DFT results

According to HSE06-D3(BJ)//r2SCAN+rVV10 with a ωB97M-V cluster correction, the etch step (*CH2)SiF(CH3)2 + HF(g) + H2O(g) → *CH3 + H2O(g) + SiF2(CH3)2(g) (HF breaking the last Si-C back bond, with H2O as the proton's relay) on OH-terminated SiO₂(101) (α-cristobalite, single silanols, 4.9 OH nm⁻²) (computational cell spanning 1.63 nm² in the surface plane) (remark: not checked against measurements) has a co-adsorption energy of the two reactant molecules (negative if bound) of -1.21 eV, a reaction energy from separated reactants to separated products of -1.03 eV, an energy of reaction from infinitely separated reactants to surface-bound products prior to desorption of -2.10 eV and an energy required to desorb both gaseous products of 1.07 eV.
According to RPBE//r2SCAN+rVV10, the etch step (*Ge)(*GeH)2Ge(OH) + H2O(g) + H2O(g) → (*Ge)(*GeH)Ge(OH)2 + *GeH2 + H2O(g) (H2O breaking the Ge-Ge chain bond, with a second H2O as the proton's relay) on H-terminated Ge(110) (one H per surface Ge atom) (computational cell spanning 1.36 nm² in the surface plane) (remark: not checked against measurements) has a co-adsorption energy of the two reactant molecules (negative if bound) of -0.35 eV, a reaction energy from separated reactants to separated products of 1.51 eV, an energy of reaction from infinitely separated reactants to surface-bound products prior to desorption of 1.46 eV and a desorption energy E_des of the volatile product of 0.05 eV.
According to HSE06-D3(BJ)//r2SCAN+rVV10 with a ωB97M-V cluster correction, the etch step (*N)HfF3 + HF(g) + H2O(g) → *NH + HfF4(g) + H2O(g) (HF breaking the last Hf-N back bond, with H2O as the proton's relay; once the site has reacted with 2 HF; Hf in place of the reacting Si atom; the site also has a dative bond to *NH2) on β-Si3N4(0001) with 6.0 NH2 and 6.0 NH per nm² (1.50 nm² cell) (remark: not checked against measurements) has a co-adsorption energy of the two reactant molecules (negative if bound) of -1.44 eV, a reaction energy from separated reactants to separated products of 0.70 eV, an energy of reaction from infinitely separated reactants to surface-bound products prior to desorption of -2.03 eV and an energy required to desorb both gaseous products of 2.74 eV.
At the RPBE//r2SCAN+rVV10 level, the etch step *Ga + *NH2 + HCl(g) + H2O(g) → *Ga-Cl + H2O(g) + NH3(g) (HCl turning NH2 into NH3, with H2O as the proton's relay) on GaN(10-10) with coadsorbed NH₂ (one on each surface Ga) and H (one on each surface N) (computational cell spanning 0.99 nm² in the surface plane) (remark: not checked against measurements) shows a co-adsorption energy of the two reactant molecules (negative if bound) of -0.33 eV, a reaction energy from separated reactants to separated products of -0.97 eV, a rxn energy (sep. reactants → sep. products, best site found) of -1.06 eV, an energy of reaction from infinitely separated reactants to surface-bound products prior to desorption of -1.10 eV and an energy required to desorb both gaseous products of 0.14 eV.
According to rev-vdW-DF2//r2SCAN+rVV10, the etch step (*O)2Si(OH)2 + H2O(g) + H2O(g) → (*O)Si(OH)3 + *OH + H2O(g) (H2O breaking the Si-O back bond, with a second H2O as the proton's relay; once the site has reacted with 1 H2O) on amorphous Si2N2O with 1.7 NH2, 3.4 OH and 3.4 NH per nm² (at the Si that starts bonded to O at 1.61, O at 1.62, O at 1.64 and O at 1.65 Å, whose 1.65 Å bond breaks, 1.18 nm² cell) (remark: not checked against measurements; one patch of a glass that a learned potential made; one site of one small amorphous model; the reference surface relaxed to a lower form; the surface is metastable, as it has a lower form) has a co-adsorption energy of the two reactant molecules (negative if bound) of -1.39 eV and a rxn energy (sep. reactants → sep. products, best site found) of -1.01 eV.